Calculated properties

monoclinic HfO2 (P21/c), vacancy of O next to a vacancy of O, on the O site with 3 Hf neighbours at a mean 2.08 Å and the O site with 3 Hf neighbours at a mean 2.08 Å, net spin 1 μB at charge +3 and 0 μB at charge +2 by r2SCAN meta-GGA (remark: the pair isn't bound at some charges) => mass-weighted displacement ΔQ between the charge states (+3/+2) 3.47 amu^½ Å, largest displacement of an atom between the charge states (+3/+2) 0.21 Å
anatase TiO2 (I41/amd), Y on Ti's site, net spin 2 μB at charge +1 and 1 μB at charge 0 by r2SCAN meta-GGA (remark: the same atoms are lower as another defect) => mass-weighted displacement ΔQ between the charge states (+1/0) 2.62 amu^½ Å, largest displacement of an atom between the charge states (+1/0) 0.20 Å
AlN, Ga<sub>Al</sub>-V<sub>N</sub>, net spin 0 μB at charge +3 and 1 μB at charge +2 by HSE06 hybrid DFT => mass-weighted displacement ΔQ between the charge states (+3/+2) 2.97 amu^½ Å, largest displacement of an atom between the charge states (+3/+2) 0.25 Å
alpha-Al2O3 (R-3c), C on Al's site next to a vacancy of O, net spin 1 μB at charge +2 and 0 μB at charge +1 by r2SCAN meta-GGA (remark: one charge is never the lowest (negative U)) => mass-weighted displacement ΔQ between the charge states (+2/+1) 4.64 amu^½ Å, largest displacement of an atom between the charge states (+2/+1) 1.03 Å
GaN, Fe<sub>Ga</sub>-F<sub>i</sub>, net spin 3 μB at charge +1 and 4 μB at charge 0, in a metastable form at charge +1 by DD-r2SCAN (remark: the same atoms are lower as another defect; the pair isn't bound at some charges) => mass-weighted displacement ΔQ between the charge states (+1/0) 1.46 amu^½ Å, largest displacement of an atom between the charge states (+1/0) 0.09 Å
monoclinic ZrO<sub>2</sub> (P2<sub>1</sub>/c), Mg<sub>Zr</sub>, net spin 1 μB at charge +1 and 0 μB at charge 0 by HSE06 hybrid DFT (remark: the same atoms are lower as another defect) => mass-weighted displacement ΔQ between the charge states (+1/0) 2.34 amu^½ Å, largest displacement of an atom between the charge states (+1/0) 0.19 Å
4H-SiC, Cl<sub>C</sub>-H<sub>i</sub>, on the hexagonal site of C, net spin 1 μB at charge +1 and 0 μB at charge 0, in a metastable form at charge +1 by HISS => mass-weighted displacement ΔQ between the charge states (+1/0) 0.99 amu^½ Å, largest displacement of an atom between the charge states (+1/0) 0.12 Å
diamond cubic Si (Fd-3m), Ga on Si's site next to interstitial Fe, net spin 4 μB at charge +1 and 3 μB at charge 0 by DD-r2SCAN => mass-weighted displacement ΔQ between the charge states (+1/0) 1.42 amu^½ Å, largest displacement of an atom between the charge states (+1/0) 0.15 Å